Computed values

[DFT (r2SCAN)] Ag2CdZrSSe3 [Amm2]: D_calc = 5.236 g/cc, average distance from each atom to its closest neighbor = 2.517 Å, unit cell dimension a = 8.515 Å, unit-cell parameter b = 8.368 Å, unit-cell edge length c = 12.25 Å, average distance from the Zr site to its 4 nearest neighbors = 2.539 Å